Simulation summary

Ni₁₃O₁₄ (space group R3̄), double counting: following, bands: r2scan, kelvin: 600
functional: r²SCAN+DMFT at 600 K
relative resistivity variation (assumed scattering rate 1/τ → 0.1/τ): 8 %
DMFT power factor in the paramagnetic state at 600 K: 9.3 μW/(cm K²)
electronic contribution to the thermal conductivity of the paramagnetic phase at 600 K (DMFT): 2.4 W/m-K

Ti₄AlC₃ (space group P6₃/mmc), spin-orbit: if heavy
functional: r²SCAN
r2SCAN resistivity of a square wire of width 8 nm at room temperature, including any spin-orbit correction: 29.0 μΩ-cm

Fe₂ZnGa₅ (space group P4₂/m)
functional: r²SCAN
maximum local moment m_max: 1.66 μB
magnetization: 0.00 T
FM stabilisation energy against the most favourable competing order: -15 meV per magnetic atom

LiGaGeO₄ (space group P4₁22)
functional: r²SCAN
total magnetic moment per atom: 0.00 μ_B/atom